MS1 gives beta-GaS [P63/mmc] (uniaxial strain ∥ [11-20]: -1.5%) a calculated VBM–CBM gap of 2.15 eV. When unstrained GaS (P63/mmc) is measured, the band gap is 2.5 eV.
HSE12+SOC predicts that monoclinic Ti4Ir2Si3Ge [Cm] has a calculated VBM–CBM gap of 0.00 eV.